According to MACE-MPA-0 (machine-learned potential), K2InBr5 (C2, no. 5) (remark: without LO-TO splitting) has a top optical phonon of 207 cm⁻¹.
According to GGA-PBEsol, TaMo6 (R-3m, no. 166) (remark: without LO-TO splitting) has a top optical phonon of 235 cm⁻¹.
At the HSE level, Cs2MoOF5 (I4mm) (-2.4% biaxial strain in the (001) plane) (remark: without LO-TO splitting) shows a top optical phonon of 987 cm⁻¹.
According to HISS+SOC, TaPd2Al (P4/mmm) (remark: without LO-TO splitting) has a top optical phonon of 293 cm⁻¹.
At the HSE level, wurtzite MgTe (P6_3mc, no. 186) (under uniaxial strain of -3% in the [11-20] direction) (remark: without LO-TO splitting) shows a top optical phonon of 269 cm⁻¹.
At the GGA-PBEsol level, BaSnZnSb2 (Cmc2_1, no. 36) (remark: without LO-TO splitting) shows a top optical phonon of 153 cm⁻¹.
According to MACE-MPA-0 (machine-learned potential), CaRuCuSi2 (I-4m2, no. 119) (remark: without LO-TO splitting) has a top optical phonon of 325 cm⁻¹.
According to r²SCAN, TaMoVCrC2 (P4mm, no. 99) (remark: without LO-TO splitting) has a top optical phonon of 704 cm⁻¹.